First-principles data

At the r2SCAN+rVV10 level, monoclinic mercury(II) molybdate [C2/c] shows a ΔEf of -1.61 eV atom⁻¹.
According to r2SCAN+rVV10, the tetragonal Cd2TeSe (110) surface [P-4m2] has a specific surface energy of 0.47 J m⁻².
According to r2SCAN, orthorhombic calcium gold germanide (Ca3AuGe3) [Pmmn] has a shear elastic modulus of 29 GPa and a Young's modulus E of 74 GPa.
At the PBEsol level, SrAg2Bi2 [P4/nmm] shows a ΔEf of -0.35 eV atom⁻¹.